Calculated properties

1. hydrogen-passivated Si₀.₅Ge₀.₅(100)-2×1 surface with a single H bonded to every dimer atom, etch step H(g) → H (on the site's neighbour Si), with none of the surface's bonds parted (the first reaction of H• near the Si-Si back bond of (*Si)2SiH2; once the site has reacted with 1 H2), near the site: one Si that starts bonded to Si at 2.35, Si at 2.36, Si at 2.39 and Ge at 2.41 Å, 1.22 nm² cell: r2SCAN+rVV10 (remark: one random arrangement of the alloy) length of the new Si-H bond in the product 1.55 Å